Calculated properties

| formula | space group | system | method | remark | result |
|---|---|---|---|---|---|
| Y2Pd2In | P4/mbm | on the lattice of Np2Pd2In | r²SCAN+SOC | - | density of electronic states g(E) within roughly 0.2 eV on either side of the Fermi level 0.584 states/eV per atom |
| Al₅Co₂CuPtRu | No. 8 | - | r2SCAN | - | density of electronic states g(E) within roughly 0.2 eV on either side of the Fermi level 0.558 states/eV per atom |
| Lu2BiO2 | I4/mmm | at 8 GPa | PBEsol | - | density of electronic states g(E) within roughly 0.2 eV on either side of the Fermi level 0.108 states/eV per atom |
| SiZr₂ | No. 140 | - | HSE12s | - | density of electronic states g(E) within roughly 0.2 eV on either side of the Fermi level 0.296 states/eV per atom |
| N₄Ti₃V₂ | No. 12 | under 12 GPa | PBEsol | - | density of electronic states g(E) within roughly 0.2 eV on either side of the Fermi level 0.272 states/eV per atom |
| AgHg₂Mg₄Rh | No. 166 | - | optB88-vdW | - | density of electronic states g(E) within roughly 0.2 eV on either side of the Fermi level 0.335 states/eV per atom |
| Al₃Au₃ScZr₂ | No. 38 | +2% (001) biaxial strain | r²SCAN-L | - | density of electronic states g(E) within roughly 0.2 eV on either side of the Fermi level 0.442 states/eV per atom; strain energy Es 8.128 meV atom⁻¹; mean in-plane normal stress in the tension-positive convention 3.521 GPa |
| Zr2InN | P63/mmc | - | LAK | - | density of electronic states g(E) within roughly 0.2 eV on either side of the Fermi level 0.406 states/eV per atom |
| Al₃Ga₂Li₃Pd | No. 189 | - | r²SCAN-L | doubtful | density of electronic states g(E) within roughly 0.2 eV on either side of the Fermi level 0.291 states/eV per atom |
| O₆Pb₂RuTa | No. 123 | - | r²SCAN+SOC | - | density of electronic states g(E) within roughly 0.2 eV on either side of the Fermi level 0.213 states/eV per atom; largest atomic spin magnetic moment 0.767 μ_B; max. abs. orbital moment on a single atom 0.034 μ_B |
| PdRh | No. 141 | uniaxially strained by +3% along [001] | r2SCAN | - | density of electronic states g(E) within roughly 0.2 eV on either side of the Fermi level 1.701 states/eV per atom; ⟨vF⟩ 3.061 10⁵ m/s; strain energy Es 7.992 meV atom⁻¹; uniaxial stress (tension positive) 5.909 GPa |
| F₆MgTc | No. 148 | under 10 GPa | PBEsol | doubtful: the average over energy may be far from the value at the Fermi level itself, and can even change the other way | density of electronic states g(E) within roughly 0.2 eV on either side of the Fermi level 1.867 states/eV per atom |
| Al3MoC4 | R-3m | on the lattice of Ti3MoC4 | BEEF-vdW | - | density of electronic states g(E) within roughly 0.2 eV on either side of the Fermi level 0.421 states/eV per atom |
| B₂Ni₃Pd | No. 42 | uniaxially strained by +2% along [100] | BEEF-vdW | - | density of electronic states g(E) within roughly 0.2 eV on either side of the Fermi level 0.574 states/eV per atom; strain energy Es 2.485 meV atom⁻¹; uniaxial stress (tension positive) 4.251 GPa |
| Fe₂NiPd₃ | No. 12 | - | optB88-vdW | - | density of electronic states g(E) within roughly 0.2 eV on either side of the Fermi level 0.928 states/eV per atom; spin polarisation of the electronic states near the Fermi level -68.98 %; largest atomic spin magnetic moment 2.957 μ_B |
| NbS | P63/mmc | started as wurtzite | HSE06 | doubtful | density of electronic states g(E) within roughly 0.2 eV on either side of the Fermi level 0.768 states/eV per atom |